Simulation summary

Formula  Space group  System  Functional  E(ε) − E(0) [meV/atom]  Uniaxial tensile stress (negative in compression) [GPa]
ordered In0.5Ga0.5P  Pmn2_1  uniaxially strained by +2% along [100], zero transverse strain  MACE-MPA-0+D3(BJ) (machine-learned potential)  3.484  2.385